Calculated properties

Formula; Space group; Method; Remark; Mixing enthalpy with respect to Pnma SnSe and Pnma PbSe [meV/atom]
SnPbSe2; Pmc21; HSE06 hybrid DFT; doubtful: it includes the strain energy of another functional's geometry; 26.96
Pb3SnSe4; Cm, No. 8; PET-OMat-S (machine-learned potential); doubtful: it includes the strain energy of another functional's geometry; 2.954